First-principles data

Task: estimate the transition-state theory on optB88-vdW//r2SCAN+rVV10 result for the reaction Ge-H* + SiH4 → Ge-SiH3* + H2 on Ge(100)-2×1:H, with a single H on every dimer atom (1.28 nm² surface unit cell, gas-phase pressure of 10 Pa) (remark: r2SCAN+rVV10 missed its lab check on sticking probabilities; other bonds change too).
Answer: log10 of the site-normalised net rate (s⁻¹) at 150 °C, parallel reactions not considered -13.9, log10 of the site-normalised net rate (s⁻¹) at 250 °C, parallel reactions not considered -10.8, log10 of the site-normalised net rate (s⁻¹) at 350 °C, parallel reactions not considered -8.7 and log10 of the site-normalised net rate (s⁻¹) at 450 °C, parallel reactions not considered -7.1

Task: estimate the transition-state theory on rev-vdW-DF2//r2SCAN+rVV10 result for the reaction [C4H9S]* + Mo(NtBu)2(NMe2)2 → NMe2* + [C4H9S]Mo(NtBu)2(NMe2) (Mo(NtBu)2(NMe2)2 = bis(tert-butylimido)bis(dimethylamido)molybdenum) at a full inhibitor layer of butanethiol (bound by BuSH → C4H9S* + ½ H2; 5.6 per nm²), less one molecule per cell, on bare TiN(100) (1.78 nm² cell, gas at 10 Pa) (remark: not checked against measurements; from a constrained structure, not a true saddle; its electronic state is in doubt; the final products' energy is unknown; the reference layer relaxed to a lower form; with estimated vibrations).
Answer: log10 of the site-normalised net rate (s⁻¹) at 150 °C, parallel reactions not considered -74.6, log10 of the site-normalised net rate (s⁻¹) at 250 °C, parallel reactions not considered -61.7 and log10 of the site-normalised net rate (s⁻¹) at 350 °C, parallel reactions not considered -53.0

Task: estimate the transition-state theory on optB88-vdW//r2SCAN+rVV10 result for the reaction Hf(OtBu)4 → C16H35HfO4* + H* (by C-H scission; Hf(OtBu)4 = tetrakis(tert-butoxo)hafnium) at a full inhibitor layer of butanethiol (bound by BuSH → C4H9* + S* + ½ H2; 2.7 per nm²), less one molecule per cell, on bare W(110) (1.48 nm² cell, gas at 10 Pa) (remark: not checked against measurements; assumes that the H is carried off; with estimated vibrations).
Answer: log10 of the site-normalised net rate (s⁻¹) at 150 °C, parallel reactions not considered 2.1, log10 of the site-normalised net rate (s⁻¹) at 250 °C, parallel reactions not considered 0.7 and log10 of the site-normalised net rate (s⁻¹) at 350 °C, parallel reactions not considered -0.6

Q: What does transition-state theory on HSE06-D3(BJ)//r2SCAN+rVV10 give for the reaction O-H* + HfCl4 → O-HfCl3* + HCl at a full inhibitor layer of aniline (bound by aniline + OH* → C6H6N* + H2O; 3.6 per nm²) on wurtzite-type CoO(0001) surface with a bridging OH coverage of 5.7 nm⁻² (model of the native oxide of Co) (1.40 nm² surface unit cell, gas-phase pressure of 10 Pa) (remark: not checked against measurements; a higher saddle may lie on the way; from a constrained structure, not a true saddle; the rate leaves out the wait in a deeper state, so may be far too fast; with estimated vibrations)?
A: The log10 of the site-normalised net rate (s⁻¹) at 150 °C, parallel reactions not considered is 2.0, the log10 of the site-normalised net rate (s⁻¹) at 250 °C, parallel reactions not considered is 3.8 and the log10 of the site-normalised net rate (s⁻¹) at 350 °C, parallel reactions not considered is 4.1.

Task: estimate the transition-state theory on optB88-vdW//r2SCAN+rVV10 result for the reaction [C2H3O2]* + HfCp2Cl2 → Cl* + [C2H3O2]Hf(C5H5)2Cl* (HfCp2Cl2 = dichlorobis(cyclopentadienyl)hafnium) at a full inhibitor layer of acetic acid (bound by AcOH → C2H3O2* + ½ H2; 7.6 per nm²), less one molecule per cell, on bare Ru(0001) slab (1.57 nm² surface unit cell, gas-phase pressure of 10 Pa) (remark: not checked against measurements; from a constrained structure, not a true saddle; with estimated vibrations).
Answer: log10 of the site-normalised net rate (s⁻¹) at 150 °C, parallel reactions not considered -18.2, log10 of the site-normalised net rate (s⁻¹) at 250 °C, parallel reactions not considered -15.2 and log10 of the site-normalised net rate (s⁻¹) at 350 °C, parallel reactions not considered -13.1

Q: What does transition-state theory on r2SCAN+rVV10 give for the reaction O-H* + SiPh(OMe)3 → O-SiPh(OMe)2* + MeOH (SiPh(OMe)3 = trimethoxy(phenyl)silane) on a-HfO2 slab with 6.7 surface OH per nm² (1.19 nm² surface unit cell, gas-phase pressure of 10 Pa) (remark: this method missed its lab check on sticking probabilities; includes a surface proton's move; one patch of a glass that a learned potential made; the saddle covers only part of the step)?
A: The log10 of the site-normalised net rate (s⁻¹) at 150 °C, parallel reactions not considered is 4.1, the log10 of the site-normalised net rate (s⁻¹) at 250 °C, parallel reactions not considered is 4.0, the log10 of the site-normalised net rate (s⁻¹) at 350 °C, parallel reactions not considered is 3.0 and the log10 of the site-normalised net rate (s⁻¹) at 450 °C, parallel reactions not considered is 2.0.

Task: estimate the transition-state theory on optB88-vdW//r2SCAN+rVV10 result for the reaction N-H* + Ru(PhEt)(Et-chd) → N-Ru(Et-chd)(PhEt·H)* (Ru(PhEt)(Et-chd) = (1-ethyl-1,4-cyclohexadiene)(ethylbenzene)ruthenium) at a full inhibitor layer of butanal (bound by butanal → C4H8O*; 0.9 per nm²) on non-crystalline Si3N4 with 4.3 surface NH2 and 4.3 surface NH per square nanometer (1.16 nm² surface unit cell, gas-phase pressure of 10 Pa) (remark: not checked against measurements; an unconfirmed saddle; its edge-sharing tetrahedra may be unusually reactive; one patch of a glass that a learned potential made; the product can fall back, so it assumes a further step that takes 1 s; the slab has a lower form; with estimated vibrations).
Answer: log10 of the site-normalised net rate (s⁻¹) at 150 °C, parallel reactions not considered -14.9, log10 of the site-normalised net rate (s⁻¹) at 250 °C, parallel reactions not considered -15.0 and log10 of the site-normalised net rate (s⁻¹) at 350 °C, parallel reactions not considered -15.1

Task: estimate the transition-state theory on ωB97M-V//r2SCAN+rVV10 result for the reaction benzaldehyde → C7H6O(CH3)* (in which the surface's Si-C bond parts, with what it took from the surface in brackets) on methylated a-SiO2 (SiOCH model) with 2.8 Si-CH3 and 1.4 OH per nm² (1.45 nm² surface unit cell, gas-phase pressure of 10 Pa) (remark: r2SCAN+rVV10 missed its lab check on sticking probabilities; a lower, reacted state exists; one patch of a glass that a learned potential made; the slab may have a lower form; with estimated vibrations).
Answer: log10 of the site-normalised net rate (s⁻¹) at 150 °C, parallel reactions not considered -29.6, log10 of the site-normalised net rate (s⁻¹) at 250 °C, parallel reactions not considered -24.2, log10 of the site-normalised net rate (s⁻¹) at 350 °C, parallel reactions not considered -20.5 and log10 of the site-normalised net rate (s⁻¹) at 450 °C, parallel reactions not considered -17.8

Q: What does transition-state theory on r2SCAN+rVV10 give for the reaction MoOCl4 → MoOCl3* + Cl* on bare amorphous Al2O3 (1.11 nm² cell, gas at 10 Pa) (remark: this method missed its lab check on sticking probabilities; one patch of a glass that a learned potential made; the adsorbed molecule has a nearly broken bond)?
A: The log10 of the site-normalised net rate (s⁻¹) at 150 °C, parallel reactions not considered is 1.6, the log10 of the site-normalised net rate (s⁻¹) at 250 °C, parallel reactions not considered is 3.6, the log10 of the site-normalised net rate (s⁻¹) at 350 °C, parallel reactions not considered is 4.1 and the log10 of the site-normalised net rate (s⁻¹) at 450 °C, parallel reactions not considered is 4.1.

Task: estimate the transition-state theory on HSE06-D3(BJ)//r2SCAN+rVV10 result for the reaction Si(nPr)(OMe)3 → Si(nPr)(OMe)2* + OMe* (Si(nPr)(OMe)3 = trimethoxy(propyl)silane) on a-TiO2 slab with 4.1 surface OH per nm² (1.46 nm² surface unit cell, gas-phase pressure of 10 Pa) (remark: r2SCAN+rVV10 missed its lab check on sticking probabilities; one patch of a glass that a learned potential made; the product can fall back, so it assumes a further step that takes 1 s).
Answer: log10 of the site-normalised net rate (s⁻¹) at 150 °C, parallel reactions not considered 0.7, log10 of the site-normalised net rate (s⁻¹) at 250 °C, parallel reactions not considered -2.3, log10 of the site-normalised net rate (s⁻¹) at 350 °C, parallel reactions not considered -4.6 and log10 of the site-normalised net rate (s⁻¹) at 450 °C, parallel reactions not considered -6.3

Task: estimate the transition-state theory on r2SCAN+rVV10 result for the reaction Si-H* + Ru(PhEt)(Et-chd) → Si-Ru(Et-chd)(PhEt·H)* (Ru(PhEt)(Et-chd) = (1-ethyl-1,4-cyclohexadiene)(ethylbenzene)ruthenium) on Si(100)-2×1:H, with a single H on every dimer atom (1.18 nm² surface unit cell, gas-phase pressure of 10 Pa) (remark: this method missed its lab check on sticking probabilities; a higher saddle may lie on the way; a lower path may exist; crowded by its periodic images; the path runs on past a lower product; the product can fall back, so it assumes a further step that takes 1 s; with estimated vibrations).
Answer: log10 of the site-normalised net rate (s⁻¹) at 150 °C, parallel reactions not considered -19.9, log10 of the site-normalised net rate (s⁻¹) at 250 °C, parallel reactions not considered -19.4, log10 of the site-normalised net rate (s⁻¹) at 350 °C, parallel reactions not considered -19.0 and log10 of the site-normalised net rate (s⁻¹) at 450 °C, parallel reactions not considered -18.7

Task: estimate the transition-state theory on optB88-vdW//r2SCAN+rVV10 result for the reaction Hf(NMe2)4 → C8H23HfN4* + H* (by C-H scission; Hf(NMe2)4 = tetrakis(dimethylamido)hafnium) at a full inhibitor layer of bis(dimethylamino)dimethylsilane (bound by SiMe2(NMe2)2 → SiC6H17N2* + ½ H2; 2.0 per nm²), less one molecule per cell, on bare Mo(110) (1.54 nm² cell, gas at 10 Pa) (remark: not checked against measurements; an unconfirmed saddle; assumes that the H is carried off; the inhibitors move aside, over an unknown barrier; with estimated vibrations).
Answer: log10 of the site-normalised net rate (s⁻¹) at 150 °C, parallel reactions not considered 2.3, log10 of the site-normalised net rate (s⁻¹) at 250 °C, parallel reactions not considered 0.7 and log10 of the site-normalised net rate (s⁻¹) at 350 °C, parallel reactions not considered -0.4

Q: What does transition-state theory on optB88-vdW//r2SCAN+rVV10 give for the reaction Mo(MeCp)(CO)2(NO) → Mo(MeCp)(CO)(NO)* + CO* (Mo(MeCp)(CO)2(NO) = dicarbonyl(methylcyclopentadienyl)(nitrosyl)molybdenum) on bare Cu(111) slab (0.88 nm² surface unit cell, gas-phase pressure of 10 Pa) (remark: r2SCAN+rVV10 missed its lab check on sticking probabilities; a lower path may exist; the product can fall back, so it assumes a further step that takes 1 s; the saddle may be that of another motion; with estimated vibrations)?
A: The log10 of the site-normalised net rate (s⁻¹) at 150 °C, parallel reactions not considered is 1.0, the log10 of the site-normalised net rate (s⁻¹) at 250 °C, parallel reactions not considered is -2.0, the log10 of the site-normalised net rate (s⁻¹) at 350 °C, parallel reactions not considered is -4.0 and the log10 of the site-normalised net rate (s⁻¹) at 450 °C, parallel reactions not considered is -5.4.

Q: What does transition-state theory on r2SCAN+rVV10 give for the reaction SiHCl3 → SiHCl2* + Cl* (opening one of the surface's Si-Ge bonds) on Si0.5Ge0.5(100)(2×1) at 1 ML Cl coverage (one Cl on each dimer atom) (1.22 nm² surface unit cell, gas-phase pressure of 10 Pa) (remark: this method missed its lab check on sticking probabilities; a lower path may exist; one random arrangement of the alloy; the product can fall back, so it assumes a further step that takes 1 s; with estimated vibrations)?
A: The log10 of the site-normalised net rate (s⁻¹) at 150 °C, parallel reactions not considered is -30.5, the log10 of the site-normalised net rate (s⁻¹) at 250 °C, parallel reactions not considered is -26.4, the log10 of the site-normalised net rate (s⁻¹) at 350 °C, parallel reactions not considered is -24.3 and the log10 of the site-normalised net rate (s⁻¹) at 450 °C, parallel reactions not considered is -22.8.

Task: estimate the transition-state theory on rev-vdW-DF2//r2SCAN+rVV10 result for the reaction O-H* + Zr(NMe2)4 → O-Zr(NMe2)3* + HNMe2 (Zr(NMe2)4 = tetrakis(dimethylamido)zirconium) at a full inhibitor layer of acetic acid (bound by AcOH + OH* → C2H3O2* + H2O; 4.5 per nm²), less one molecule per cell, on hydroxylated (-111) surface of monoclinic ZrO2, with 4.5 bridging OH groups per nm² (1.33 nm² surface unit cell, gas-phase pressure of 10 Pa) (remark: not checked against measurements; an unconfirmed saddle; with estimated vibrations).
Answer: log10 of the site-normalised net rate (s⁻¹) at 150 °C, parallel reactions not considered 3.9, log10 of the site-normalised net rate (s⁻¹) at 250 °C, parallel reactions not considered 2.0 and log10 of the site-normalised net rate (s⁻¹) at 350 °C, parallel reactions not considered 0.5

Task: estimate the transition-state theory on ωB97M-V//r2SCAN+rVV10 result for the reaction O-H* + Hf(NMe2)4 → O-Hf(NMe2)3* + HNMe2 (Hf(NMe2)4 = tetrakis(dimethylamido)hafnium) at a full inhibitor layer of (dimethylamino)trimethylsilane (bound by SiMe3(NMe2) + H* → SiC3H9* + C2H7N; 3.9 per nm²), less one molecule per cell, on a-Ta2O5 slab with 4.7 surface OH per nm² (1.27 nm² surface unit cell, gas-phase pressure of 10 Pa) (remark: not checked against measurements; an unconfirmed saddle; one patch of a glass that a learned potential made; the slab has a lower form; with estimated vibrations).
Answer: log10 of the site-normalised net rate (s⁻¹) at 150 °C, parallel reactions not considered -0.7, log10 of the site-normalised net rate (s⁻¹) at 250 °C, parallel reactions not considered -1.6 and log10 of the site-normalised net rate (s⁻¹) at 350 °C, parallel reactions not considered -2.2